Calculated properties

At the LAK on r2SCAN geometries level, an O atom (bonded to 1 In and 2 Ga; 3.22 Å from the defect) at an O vacancy holding one H (charge +1; as H on metal; the missing O was bonded to 2 In and 1 Ga; nearest metals Ga at 1.9 Å, In at 2.1 Å, In at 2.4 Å, Ga at 3.0 Å and In at 3.1 Å) in a-InGaO (In:Ga = 2:1) (remark: such values missed their lab check; a learned potential made the glass) shows a quadrupole coupling C_Q of ¹⁷O of 4.30 MHz. According to RPBE//r2SCAN+rVV10, the etch step *NH2 + *NH → *N + NH3(g) (NH3 forming from NH2 and a neighbouring NH; once the site has reacted with 3 HCl) on bare cubic TaN(100), distorted (1.54 nm² slab cell) (remark: not checked against measurements; a better way to the gas may need less; its electronic state is in doubt; other bonds change too; the ideal slab's distortion is peculiar to this cell; the reference surface relaxed to a lower form) has a desorption energy of the gaseous product of 1.23 eV. At the PBEsol on r2SCAN+rVV10 geometries level, a shorted capacitor of wurtzite Zn0.67Mg0.33O (0001) between Al-ended RuAl(001) electrodes (8 cation planes thick, ordered alloy with zigzag chains of the rarer cation, CsCl-type RuAl strained to fit the film, abrupt single-domain model) (remark: the same calculation in HSE06 missed its lab check; the electrode is strained by up to 5.9%; sensitive to the k-mesh; carriers spilled into the film in r2SCAN+rVV10, so barriers and fields reflect a pinned band edge, not the interface) shows an electron barrier (interface that the polarization points away from) of -0.39 eV, an electron barrier (interface that the polarization points toward) of -0.70 eV, a hole barrier (interface that the polarization points away from) of 2.02 eV and a hole barrier (interface that the polarization points toward) of 2.33 eV. At the level of a mean-field microkinetic model on optB88-vdW//rev-vdW-DF2 (worse than guessing on published processes), thermal ALD of HfSi on Si-terminated HfSi(210) (axes b < c < a) from Hf(CH3)2Cp2, then SiHCl3, then H2 (doses: 10 Pa for 2 s then 100 Pa for 10 s then 100 Pa for 10 s, with 5 s purges) (remark: this model missed its lab check; the model has no sink for the precursor's carbon, so any that stays limits growth; some by-products' volatility is assumed; self-limited growth, with solid HfC favoured) shows a net Hf growth per cycle (400 °C) of 0.28 atoms/nm² and a net Si growth per cycle (400 °C) of 0.25 atoms/nm². At the r2SCAN on r2SCAN+rVV10 geometries level, Zn_In-substituted γ-InSe (R3m) at an Zn fraction of 2% on the In site, 3.4×10²⁰ cm⁻³ (bulk vdW solid, neutral dopant array, site coordinated by 3 Se plus 1 In in the lower half of the layer (z), undoped-host lattice parameters from r2SCAN+rVV10, site point group 3m, SOC off) (remark: not checked against measurements; another form is close in energy, and other methods may prefer it) shows a dopant scattering potential for holes (rms matrix element times cell volume, between states 0.62 Å⁻¹ apart and 0.27 eV from the band edge) of 150 eV Å³. At the rev-vdW-DF2 level, the band of the bend of OH bonded to Si (the 3rd highest in wavenumber of 6 such; one mode per cell) at the reacting site before the step Si-O-H* + HfCl4 → Si-O-HfCl3* + HCl (earlier: SiCl4 binds at O-H and loses Cl as HCl, then H2O replaces the grafted group's Cl with OH, releasing HCl (three times)) on hydroxylated (101) face of α-cristobalite SiO₂ with 4.9 OH nm⁻² present as single silanols (1.6 nm² per periodic cell) (remark: such values missed their lab check in r2SCAN+rVV10) shows a harmonic wavenumber of 1020 cm-1. At the DD-r2SCAN level, Cu substituting for La in A-La₂O₃ (spin state with total moment 1 μB for defect charge -1 and 0 μB for defect charge -2) (remark: it has rearranged away from the named sites) shows a mass-weighted displacement ΔQ between the charge states (-1/-2) of 7.52 amu^½ Å and a largest displacement of an atom between the charge states (-1/-2) of 1.12 Å. At the DFT (PBEsol) level, (Dy, H) co-doped rutile TiO₂ (1 Ti-site Dy and 1 interstitial H in 16 f.u.) (lowest in energy of the configurations sampled, zero-stress P1 structure, undistorted rutile axes a ≤ b, monodomain at 0 K with strain held fixed) (remark: the same calculation in r2SCAN+rVV10 missed its lab check; the rutile cell can't hold a distortion that may lower it; the cell is polar, so this may be a frozen ferroelectric's response; undoped rutile TiO2 comes out much too soft) shows a mean static permittivity of 234, a static permittivity along a of 174, a static permittivity along b of 231 and a static permittivity along c of 297. At the HSE06-D3(BJ)//r2SCAN+rVV10 level, the etch step (*Ge)SiI3 + H(g) → *Ge• + SiHI3(g) (H• breaking the last Si-Ge back bond, from the Si side) on Ge(111) surface with each topmost Ge atom bonded to one H atom (A_cell = 1.25 nm²) (remark: its k-points omit Γ, so the gap may be too wide) shows a calculated gap of the thin slab with its surface states (before the step) of 1.82 eV, a highest occupied level of the slab (before the step, relative to vacuum) of -5.10 eV, a lowest unoccupied level of the slab (before the step, relative to vacuum) of -3.28 eV, a calculated gap of the thin slab with its surface states (after the step, with any gaseous product gone) of 0.91 eV, a highest occupied level of the slab (after the step, with any gaseous product gone, relative to vacuum) of -4.88 eV and a lowest unoccupied level of the slab (after the step, with any gaseous product gone, relative to vacuum) of -3.97 eV. At the rev-vdW-DF2 level, the band of the O-H stretch of hydrogen-bonded OH bonded to two Al (one mode per cell) at the reacting site after the step O-H* + SiH3(NSi2H6) → O-SiH3* + disilazane on hydroxyl-covered (0001) face of alpha-Al₂O₃ with 15.3 bridged OH groups/nm² (1.4 nm² per periodic cell) (remark: the product may have lower forms) shows a mean length of the stretching bonds of 0.971 Å. According to RPBE//r2SCAN+rVV10, the reaction NH2(g) + H* → NH3(g) (abstraction by a radical) at a surface Si atom on H-covered 3C-SiC(001)-2×1 (1.52 nm² cell) (remark: not checked against measurements; an electron probably moves on adsorption; other bonds change too; the surface has already gained unpaired spins) has an adsorption energy before reaction (negative if bound) of -1.22 eV. At the r2SCAN meta-GGA level, an O atom (bonded to 3 In; 2.87 Å from the defect) at two interstitial H from a split H2 (charge 0; as one H on metal and a hydroxyl; the metals nearest to either H are In at 1.9 Å, In at 2.1 Å, In at 2.6 Å, In at 2.6 Å and In at 3.1 Å) in am-In₂O₃ (remark: not checked against measurements; a learned potential made the glass; includes a lasting rearrangement of the glass; with the core hole its sign may differ) shows an initial-state O 1s binding-energy shift (relative to its element's mean in the defect-free film) of -0.39 eV and an initial-state O 1s binding-energy shift (relative to the same atom without the defect) of -0.08 eV.